With B3LYP-D4/C-PCM, we obtain for the transition state in the aqueous cleavage of the As-O bond of As(OH)2-OAs(OH)2 (a cluster model of the native oxide of a III-V compound of As) by HF (3 further explicit waters, etchant at 1 mol/L, direct path with no adduct; at this point: As-F forms, As-O breaks and 4 H transfers) an As–O_LG distance (LG: leaving group) of 1.909 Å, an unsigned wavenumber of the imaginary mode of 540 1/cm, an arsenic–fluorine separation along the forming bond of 2.226 Å and an attack angle relative to the bond to the leaving group of 168 °.
With ωB97X-D3(BJ), we obtain for gaseous AsOI⁻ (doublet, anion of: iodooxoarsenic) a R_As–O of 1.650 Å, a R_As–I of 2.740 Å and an I–As–O angle of 106 °.
With ωB97X-D3(BJ), we obtain for gaseous AsOCl3 (name: trichlorooxoarsenic) a R_As–O of 1.597 Å, an arsenic–chlorine distance (centre to ligand) of 2.112 Å, a Cl-As-Cl bond angle of 103 °, a smallest angle subtended at arsenic by its chlorine and oxygen neighbours of 115 ° and a largest angle subtended at As by Cl and O of 116 °.
With ωB97X-D3(BJ), we obtain for gaseous AsO2I⁻ (doublet, anion of: iododioxoarsenic) an arsenic–oxygen distance (centre to ligand) of 1.644 Å, a R_As–I of 2.712 Å, an I–As–O angle of 107 ° and an O-As-O bond angle of 121 °.
With ωB97X-D3(BJ), we obtain for gaseous As(OH) (name: hydroxoarsenic) a R_As–O of 1.781 Å.
Calculations on gaseous As(OMe)2⁻ (singlet, anion of: dimethoxoarsenic) with ωB97X-D3(BJ) yield an arsenic–oxygen distance (centre to ligand) of 1.862 Å and an O-As-O bond angle of 96 °.
With ωB97X-D3(BJ), we obtain for gaseous As(O)H⁺ (doublet, rearranged, cation of: hydridooxoarsenic) a R_As–O of 1.678 Å, a R_As–H of 2.355 Å and a H–As–O angle of 20 °.